Computed values

With r²SCAN+rVV10, we obtain for C6H4Br2 [P21/c] an average Bader volume of C of 10.7 Å³, an average Bader volume of H of 6.3 Å³ and an average Bader volume of Br of 34.7 Å³.